DFT results

rev-vdW-DF2 on r2SCAN+rVV10 geometries run on one sodium atom on an unsupported 1H-WS2 monolayer with two neighbouring sulfur vacancies on the upper side (remark: not checked against measurements) finished: barrier to pass through the sheet from where it lands (from above) = 7.46 eV, barrier to pass through the sheet from where it lands (from below) = 7.19 eV
r2SCAN+rVV10 run on single Ca adatom on freestanding single-layer h-BN with an B-centred tetravacancy (central B and its three neighbours removed) (remark: not checked against measurements; leaving the opening costs more) finished: barrier to pass through the sheet from where it lands = 0.38 eV
r2SCAN+rVV10 run on isolated Pt atom on suspended defect-free graphene, strained 6% biaxially in tension (remark: not checked against measurements) finished: barrier to pass through the sheet from where it lands = 4.65 eV
RPBE on r2SCAN+rVV10 geometries run on one Mo atom on free-standing graphene with a divacancy whose 4 rim atoms are replaced by N (remark: not checked against measurements; leaving the opening costs more) finished: barrier to pass through the sheet from where it lands = 0.59 eV
RPBE on r2SCAN+rVV10 geometries run on single Ta atom on freestanding 1H-MoSe2 monolayer with one Se vacancy in the top Se layer (remark: not checked against measurements; the path crosses beside the opening; from below, a trap on the path costs more to leave; assumes that the spin changes freely) finished: barrier to pass through the sheet from where it lands (from above) = 4.09 eV, barrier to pass through the sheet from where it lands (from below) = 0.02 eV
HSE06+rVV10 on r2SCAN+rVV10 geometries run on one Cr atom on substrate-free monolayer 1H-WSe2 with a W-centred vacancy including three of its first-shell Se atoms (cut from the top face) (remark: not checked against measurements; leaving the opening costs more) finished: barrier to pass through the sheet from where it lands (from above) = 0.10 eV, barrier to pass through the sheet from where it lands (from below) = 0.00 eV
RPBE on rev-vdW-DF2 geometries run on single Mg atom on freestanding 1H-TaS2 monolayer with one S vacancy in the top S layer (remark: not checked against measurements) finished: barrier to pass through the sheet from where it lands (from above) = 2.61 eV, barrier to pass through the sheet from where it lands (from below) = 2.23 eV
r2SCAN+rVV10 run on one zinc atom on free-standing monolayer 1H-MoSe2 with one molybdenum vacancy (remark: not checked against measurements; leaving the opening costs more) finished: barrier to pass through the sheet from where it lands = 0.00 eV